{"formula": "zinc orthostannate", "sg": "P4_122", "case": "barium at the tin position", "xc": "r2SCAN meta-GGA", "Bader charge of the Ba atom in charge state +3 [e]": 1.59, "Bader charge of the Ba atom in charge state +1 [e]": 1.55, "Bader charge of the Ba atom in charge state -1 [e]": 1.53, "Bader charge of the Ba atom in charge state -2 [e]": 1.47}